## Cd1 La1 Pd1 [#189]
r2SCAN+D3(BJ)-ATM+SOC results
density of states within about 0.2 eV of the Fermi level: 0.662 states/eV per atom

## Hf2PdAu3 [P4mm], Ti substituting for Hf (next to 9 Au and 1 Pd), 1 in 8
vdW-DF2 results
remark: doubtful: it includes the strain energy of another functional's geometry
substitution energy: 0.45 eV

## Cu2 Pd5 Sb1 [#69], Bi atom occupying a Sb lattice site, 1 in 4
r2SCAN+SOC results
density of states within about 0.4 eV of the Fermi level: 0.485 states/eV per atom

## Al1 Sn5 Zr10 [#5], middle pair
HSE06 hybrid DFT results
remark: doubtful: it includes the strain energy of another functional's geometry
interaction energy of the pair (negative for attraction): 0.021 eV

## LaScZn2 [P4/mmm], neutral Sc vacancy, 32-atom cell
DFT-LDA results
density of states within about 0.4 eV of the Fermi level: 0.947 states/eV per atom

## Fe1 Ga1 Sc4, thin film exposing the (010) face, about 12 Å thick (on the ordered crystal's own axes), with Ti for the outermost Sc
MS-PBEl results
work function: 3.60 eV

## Ag3 Cu1 [#129], (100) face, 7.1 Å film
r2SCAN+SOC results
remark: doubtful: it includes the strain energy of another functional's geometry
surface energy: 1.17 J/m²

## β-BiTaO₄, Rh atom occupying a Ta lattice site (site 1 of 2), 1 in 4
r2SCAN meta-GGA results
substitution energy: 9.17 eV

## Al8 Mg1 Sr3 [#160], Sn atom occupying an Al lattice site (site 2 of 4), 1 in 32
DFT (PBEsol) results
remark: doubtful
density of states within about 0.4 eV of the Fermi level: 0.541 states/eV per atom

## TaWCo6 [Pmm2]
r2SCAN meta-GGA results
net moment: 0.75 μB per atom

## In1 Mg4 Pt4 Zn3 [#215]
DFT (PBEsol) results
energy of formation: -0.45 eV per atom

## Cr1 W3 [#225], (110) face, 8.7 Å film
DFT (PBEsol) results
remark: doubtful
density of states within about 0.2 eV of the Fermi level: 0.949 states/eV per atom

## Cu1 Ga1 Si2 Sr1 [#119], neutral interstitial C, 25-atom cell
r2SCAN meta-GGA results
largest shift of a host atom: 0.556 Å

## In5GaP6 [P1], Si substituting for P (site 2 of 3), 1 in 18
r2SCAN meta-GGA results
lattice constant a: 5.825 Å
lattice constant b: 7.149 Å
lattice constant c: 8.264 Å
mean distance from the doped site to its 4 nearest neighbours: 2.519 Å
change in volume per atom: 0.400 %

## Cu2 S2 Se1 Sn1 [#8], neutral Sn antisite on the Se site, 36-atom cell, from the pure elements
DFT-LDA results
remark: doubtful: it includes the strain energy of another functional's geometry
defect formation energy: 0.64 eV

## Ag1 Al3 Ga2 [#12]
r2SCAN meta-GGA results
energy of formation: 0.06 eV per atom

## Fe1 Ga4 Rh5 [#123], (110) face, 4.2 Å film
DFT (PBEsol) results
net moment: 0.42 μB per atom

## Cu2ZnSnS4 [I-4], P substituting for S, 1 in 16
DFT (PBEsol) results
substitution energy: 1.16 eV

## SnPtS3Se [Cm], sheet, 1 layer
HSE06+D3(BJ) results
remark: doubtful: it includes the strain energy of another functional's geometry
energy of formation: -0.41 eV per atom

## F7 In3 Se1 [#156]
DFT-LDA results
remark: without LO-TO splitting
top optical phonon: 448 cm⁻¹

## orthorhombic MgSiN₂ [#33], Ge atom occupying a N lattice site (site 2 of 2), 1 in 16
DFT (PBEsol) results
substitution energy: 6.66 eV

## VCoPtPd [I-4m2], Ir substituting for Co, 1 in 8
BEEF-vdW results
remark: doubtful: it includes the strain energy of another functional's geometry
substitution energy: -0.26 eV

## AlB2-type ZrB₂ [#191], Nb atom occupying a Zr lattice site, 1 in 8
r2SCAN meta-GGA results
density of states within about 0.4 eV of the Fermi level: 0.144 states/eV per atom

## Ti5 V7 [#164], (101̄0) face, 8.6 Å film
HSE12s results
density of states within about 0.2 eV of the Fermi level: 0.971 states/eV per atom